DFT results

Task: estimate the r²SCAN on HSE06 geometries result for the $\mathrm{Y_{Al}}$-$\mathrm{Si_{Al}}$ complex in wurtzite AlN (0 charge state, S = 1/2, symmetry close to C1).
Answer: total spin population on the Al atoms 0.22 electrons, total spin population on the N atoms 0.36 electrons, total spin population on the Si atoms 0.24 electrons and total spin population on the Y atoms 0.18 electrons

Task: estimate the PBEsol on HSE06 geometries result for the $\mathrm{Hf_{Al}}$-$\mathrm{Ca_{Al}}$ complex in alpha-Al$_2$O$_3$ [R$\bar{3}$c] (charge state +2, total spin 1, approximate point group C1).
Answer: total spin population on the Al atoms -0.01 electrons, total spin population on the Ca atoms 0.03 electrons, total spin population on the Hf atoms 0.00 electrons and total spin population on the O atoms 1.98 electrons